First-principles data

DFT (r2SCAN) run on intermetallic Sr3Ga4Sn2 [No. 12], 119Sn Mössbauer spectrum finished: isomer shift against CaSnO3 or SnO2 (Sn) = 1.80 mm/s, quadrupole splitting (Sn) = 0.66 mm/s, field gradient Vzz (Sn) = -7.91 ×10²¹ V/m², field gradient's asymmetry (Sn) = 0.03